{"formula": "Mn3NiSc2", "sg": "#12", "xc": "r2SCAN", "ħω_p [eV]": 1.86, "RMS Fermi velocity [×10⁵ m/s]": 1.48, "bulk resistivity × electron mean free path [×10⁻¹⁶ Ω m²]": 23.3, "ω_p,min [eV]": 1.70, "largest principal plasma frequency [eV]": 1.99, "ρλ product along the best axis [×10⁻¹⁶ Ω m²]": 21.0}
{"formula": "Mg2PtZn6", "sg": "#164", "xc": "r2SCAN", "ħω_p [eV]": 5.93, "RMS Fermi velocity [×10⁵ m/s]": 8.37, "bulk resistivity × electron mean free path [×10⁻¹⁶ Ω m²]": 12.8, "ω_p,min [eV]": 5.61, "largest principal plasma frequency [eV]": 6.52, "ρλ product along the best axis [×10⁻¹⁶ Ω m²]": 10.5}
{"formula": "Ca3Cu4Zn4", "sg": "#217", "xc": "r2SCAN", "ħω_p [eV]": 3.56, "RMS Fermi velocity [×10⁵ m/s]": 5.15, "bulk resistivity × electron mean free path [×10⁻¹⁶ Ω m²]": 22.5}
{"formula": "P2Y3", "sg": "#62", "xc": "r2SCAN", "ħω_p [eV]": 1.55, "RMS Fermi velocity [×10⁵ m/s]": 2.10, "bulk resistivity × electron mean free path [×10⁻¹⁶ Ω m²]": 46.4, "ω_p,min [eV]": 1.14, "largest principal plasma frequency [eV]": 1.96, "ρλ product along the best axis [×10⁻¹⁶ Ω m²]": 30.4}
{"formula": "AsPtTm", "sg": "#194", "xc": "r2SCAN", "ħω_p [eV]": 3.27, "RMS Fermi velocity [×10⁵ m/s]": 6.25, "bulk resistivity × electron mean free path [×10⁻¹⁶ Ω m²]": 30.0, "ω_p,min [eV]": 2.73, "largest principal plasma frequency [eV]": 4.15, "ρλ product along the best axis [×10⁻¹⁶ Ω m²]": 17.7}
{"formula": "MnRh4Ru", "sg": "#123", "xc": "r2SCAN", "ħω_p [eV]": 4.85, "RMS Fermi velocity [×10⁵ m/s]": 3.43, "bulk resistivity × electron mean free path [×10⁻¹⁶ Ω m²]": 7.87, "ω_p,min [eV]": 2.39, "largest principal plasma frequency [eV]": 5.69, "ρλ product along the best axis [×10⁻¹⁶ Ω m²]": 5.76}
{"formula": "Mg2RuY2", "sg": "#139", "xc": "r2SCAN", "ħω_p [eV]": 4.50, "RMS Fermi velocity [×10⁵ m/s]": 6.32, "bulk resistivity × electron mean free path [×10⁻¹⁶ Ω m²]": 16.1, "ω_p,min [eV]": 4.15, "largest principal plasma frequency [eV]": 5.12, "ρλ product along the best axis [×10⁻¹⁶ Ω m²]": 11.5}
{"formula": "AgAuBa6Pt", "sg": "#163", "xc": "r2SCAN", "ħω_p [eV]": 2.00, "RMS Fermi velocity [×10⁵ m/s]": 3.91, "bulk resistivity × electron mean free path [×10⁻¹⁶ Ω m²]": 49.8, "ω_p,min [eV]": 1.68, "largest principal plasma frequency [eV]": 2.52, "ρλ product along the best axis [×10⁻¹⁶ Ω m²]": 32.2}
{"formula": "HfNbSc", "sg": "#129", "xc": "r2SCAN", "ħω_p [eV]": 4.06, "RMS Fermi velocity [×10⁵ m/s]": 3.81, "bulk resistivity × electron mean free path [×10⁻¹⁶ Ω m²]": 11.8, "ω_p,min [eV]": 1.95, "largest principal plasma frequency [eV]": 4.78, "ρλ product along the best axis [×10⁻¹⁶ Ω m²]": 8.61}
{"formula": "AsLa2Ni2P", "sg": "#187", "xc": "r2SCAN", "ħω_p [eV]": 2.65, "RMS Fermi velocity [×10⁵ m/s]": 3.96, "bulk resistivity × electron mean free path [×10⁻¹⁶ Ω m²]": 28.5, "ω_p,min [eV]": 1.73, "largest principal plasma frequency [eV]": 3.01, "ρλ product along the best axis [×10⁻¹⁶ Ω m²]": 22.8}
{"formula": "Co8Zn", "sg": "#139", "xc": "r2SCAN", "ħω_p [eV]": 6.18, "RMS Fermi velocity [×10⁵ m/s]": 5.15, "bulk resistivity × electron mean free path [×10⁻¹⁶ Ω m²]": 8.73, "ω_p,min [eV]": 6.12, "largest principal plasma frequency [eV]": 6.30, "ρλ product along the best axis [×10⁻¹⁶ Ω m²]": 6.35}
{"formula": "C3Ta2Ti2", "sg": "#12", "xc": "r2SCAN", "ħω_p [eV]": 2.87, "RMS Fermi velocity [×10⁵ m/s]": 3.69, "bulk resistivity × electron mean free path [×10⁻¹⁶ Ω m²]": 24.2, "ω_p,min [eV]": 2.66, "largest principal plasma frequency [eV]": 3.16, "ρλ product along the best axis [×10⁻¹⁶ Ω m²]": 21.4}
{"formula": "CuFeIr2", "sg": "#12", "xc": "r2SCAN", "ħω_p [eV]": 4.87, "RMS Fermi velocity [×10⁵ m/s]": 4.25, "bulk resistivity × electron mean free path [×10⁻¹⁶ Ω m²]": 9.93, "ω_p,min [eV]": 4.17, "largest principal plasma frequency [eV]": 5.99, "ρλ product along the best axis [×10⁻¹⁶ Ω m²]": 7.11}
{"formula": "AuInMgPt", "sg": "#216", "xc": "r2SCAN", "ħω_p [eV]": 8.03, "RMS Fermi velocity [×10⁵ m/s]": 12.5, "bulk resistivity × electron mean free path [×10⁻¹⁶ Ω m²]": 9.57}
{"formula": "AlCaLa2N", "sg": "#123", "xc": "r2SCAN+rVV10", "ħω_p [eV]": 1.89, "RMS Fermi velocity [×10⁵ m/s]": 3.24, "bulk resistivity × electron mean free path [×10⁻¹⁶ Ω m²]": 47.3, "ω_p,min [eV]": 1.87, "largest principal plasma frequency [eV]": 1.93, "ρλ product along the best axis [×10⁻¹⁶ Ω m²]": 45.3}
{"formula": "Y3Ru2Rh", "sg": "P4/mmm", "xc": "r2SCAN", "ħω_p [eV]": 5.66, "RMS Fermi velocity [×10⁵ m/s]": 6.94, "bulk resistivity × electron mean free path [×10⁻¹⁶ Ω m²]": 11.2, "ω_p,min [eV]": 5.48, "largest principal plasma frequency [eV]": 5.75, "ρλ product along the best axis [×10⁻¹⁶ Ω m²]": 10.4}
{"formula": "Ca2MgRh2Sn3", "sg": "#8", "xc": "r2SCAN", "ħω_p [eV]": 3.72, "RMS Fermi velocity [×10⁵ m/s]": 5.22, "bulk resistivity × electron mean free path [×10⁻¹⁶ Ω m²]": 19.5, "ω_p,min [eV]": 3.07, "largest principal plasma frequency [eV]": 4.49, "ρλ product along the best axis [×10⁻¹⁶ Ω m²]": 13.7}
{"formula": "Au6Ba2GeIn", "sg": "#12", "xc": "r2SCAN", "ħω_p [eV]": 3.72, "RMS Fermi velocity [×10⁵ m/s]": 6.31, "bulk resistivity × electron mean free path [×10⁻¹⁶ Ω m²]": 23.6, "ω_p,min [eV]": 2.77, "largest principal plasma frequency [eV]": 4.64, "ρλ product along the best axis [×10⁻¹⁶ Ω m²]": 16.1}
{"formula": "SrLa2Bi9", "sg": "P4/mmm", "xc": "r2SCAN+rVV10", "ħω_p [eV]": 5.44, "RMS Fermi velocity [×10⁵ m/s]": 8.06, "bulk resistivity × electron mean free path [×10⁻¹⁶ Ω m²]": 14.5, "ω_p,min [eV]": 4.72, "largest principal plasma frequency [eV]": 5.76, "ρλ product along the best axis [×10⁻¹⁶ Ω m²]": 13.2}
{"formula": "Ga3Pd5Sr2", "sg": "#72", "xc": "r2SCAN", "ħω_p [eV]": 3.25, "RMS Fermi velocity [×10⁵ m/s]": 4.37, "bulk resistivity × electron mean free path [×10⁻¹⁶ Ω m²]": 22.2, "ω_p,min [eV]": 2.54, "largest principal plasma frequency [eV]": 3.77, "ρλ product along the best axis [×10⁻¹⁶ Ω m²]": 17.6}
{"formula": "CaMn8S16", "sg": "#164", "xc": "r2SCAN+rVV10", "ħω_p [eV]": 1.78, "RMS Fermi velocity [×10⁵ m/s]": 3.08, "bulk resistivity × electron mean free path [×10⁻¹⁶ Ω m²]": 51.8, "ω_p,min [eV]": 0.85, "largest principal plasma frequency [eV]": 2.09, "ρλ product along the best axis [×10⁻¹⁶ Ω m²]": 38.1}
{"formula": "TiPd5Cu2", "sg": "Pbam", "xc": "r2SCAN", "ħω_p [eV]": 3.72, "RMS Fermi velocity [×10⁵ m/s]": 4.70, "bulk resistivity × electron mean free path [×10⁻¹⁶ Ω m²]": 19.0, "ω_p,min [eV]": 2.81, "largest principal plasma frequency [eV]": 4.71, "ρλ product along the best axis [×10⁻¹⁶ Ω m²]": 13.3}
{"formula": "Pd4Pt", "sg": "R-3m", "xc": "r2SCAN", "ħω_p [eV]": 6.96, "RMS Fermi velocity [×10⁵ m/s]": 4.31, "bulk resistivity × electron mean free path [×10⁻¹⁶ Ω m²]": 5.60, "ω_p,min [eV]": 6.24, "largest principal plasma frequency [eV]": 7.29, "ρλ product along the best axis [×10⁻¹⁶ Ω m²]": 5.15}
{"formula": "La5Ge5Si2", "sg": "C2/m", "xc": "r2SCAN", "ħω_p [eV]": 2.74, "RMS Fermi velocity [×10⁵ m/s]": 4.06, "bulk resistivity × electron mean free path [×10⁻¹⁶ Ω m²]": 28.6, "ω_p,min [eV]": 1.98, "largest principal plasma frequency [eV]": 3.15, "ρλ product along the best axis [×10⁻¹⁶ Ω m²]": 23.3}